DFT results

DD-PBE0 on HSE06 geometries predicts that a pair made of substitutional magnesium on the hafnium site and substitutional lanthanum on the hafnium site in polar orthorhombic HfO₂ (space group Pca2₁, orthorhombic) (charge 0, spin 1/2, about C1 symmetry, nucleus: La with 8 O at 2.19 to 2.99 Å, part of the defect, 4.04 Å from the atom with the most spin) (remark: the electron may be partly the host's own) has a net unpaired spin inside the atomic Voronoi polyhedron of 0.000 electrons.

PBEsol on HSE06 geometries predicts that a pair made of cobalt at an interstitial site and substitutional gallium in diamond cubic Si (charge 0, spin 1, about C3v symmetry, nucleus: Si with 4 Si at 2.35 to 2.36 Å, 4.49 Å from the atom with the most spin, mean of 6 alike) has a net unpaired spin inside the atomic Voronoi polyhedron of 0.016 electrons.

PBEsol on HSE06 geometries predicts that substitutional chromium on the silicon site in 3C-CSi (space group F-43m, cubic) (3C polytype, charge 0, spin 1, about Td symmetry, nucleus: Si with 4 C at 1.88 to 1.89 Å, 3.09 Å from the atom with the most spin, mean of 12 alike) has a net unpaired spin inside the atomic Voronoi polyhedron of 0.011 electrons.

HSE06 predicts that substitutional cobalt on the hafnium site in HfO₄Zr (space group Pc, monoclinic) (polar orthorhombic phase, Hf and Zr in alternate (001) planes, charge -3, spin 1, about C1 symmetry, nucleus: Co with 3 O at 2.02 to 2.09 Å, part of the defect and with the most spin) has a net unpaired spin inside the atomic Voronoi polyhedron of 2.038 electrons, a l = 0 projected spin population in the atom's PAW sphere of 0.001 electrons, a p-orbital spin population in the atom's PAW sphere of 0.012 electrons and a d-orbital spin population in the atom's PAW sphere of 2.027 electrons.